In2Sb2TeSe5, freestanding sheet; PBEsol; energy of mixing from InSbTe3 and InSbSe3 as such sheets: 19.05 meV/atom